* Ti2Rh (I4/mmm), (110) surface, 6.4 Å film: HSE06 (remark: doubtful: it includes the strain energy of another functional's geometry) surface energy 2.39 J/m2
* TaSnO3 (1 0 0) surface (C2), 5.2-Å-thick slab: PBEsol electron affinity 4.46 eV